lithium beryllium lead germanide (LiBe2PbGe) (P4/nmm) was studied in PET-MAD-S 1.6 (machine-learned potential), where its bulk elastic modulus equals 57 GPa.
Within r²SCAN+D3(BJ), a sheet of Mg2SnBr6 (C2/m) (1 layer) is found to have a computed VBM–CBM gap of 3.17 eV.